BEEF-vdW on rev-vdW-DF2 geometries predicts that an ordered monolayer of the thiol C12H23F3S (R-SH → RS* + ½ H2, R = 12,12,12-trifluorododecyl) on bare Cu(100) substrate (areal density 4.51 nm⁻², 2-molecule supercell) (remark: this kind of calculation missed its lab check; without the metal adatoms that real thiolates bind; such changes were mostly too negative) has a work function change upon coating of 0.43 eV.
BEEF-vdW on rev-vdW-DF2 geometries gives an ordered monolayer of the amine C12H27N (R-NH2 → RNH2*, R = dodecyl) on bare monoclinic HfO2(001) (2.53 molecules per nm², 2 per cell) (remark: this kind of calculation missed its lab check; such changes were mostly too negative; includes a rearrangement of the surface) a coating-induced vacuum level shift without band bending of -1.60 eV.
BEEF-vdW on rev-vdW-DF2 geometries gives an ordered monolayer of the sulfonic acid C6H6O3S (R-SO3H → RSO3* + ½ H2, R = phenyl) on bare W(110) substrate (areal density 4.04 nm⁻², 2-molecule supercell) (remark: this kind of calculation missed its lab check; such changes were mostly too negative) a work function change upon coating of -3.03 eV.
optB88-vdW on rev-vdW-DF2 geometries gives an ordered monolayer of the carboxylic acid C13H10O2 (R-COOH → RCOO* + H*, R = biphenyl-4-yl, H* on a surface anion) on bare α-Al2O3(0001) (5.11 molecules per nm², 2 per cell) (remark: this kind of calculation missed its lab check; such changes were mostly too negative) a coating-induced vacuum level shift without band bending of -1.03 eV.
r2SCAN+rVV10 on rev-vdW-DF2 geometries gives an ordered monolayer of the thiol C7H8S (R-SH → RS* + ½ H2, R = benzyl) on bare Ru(0001) (3.17 molecules per nm², 1 per cell) (remark: this kind of calculation missed its lab check; such changes were mostly too negative) a work function change upon coating of -1.81 eV.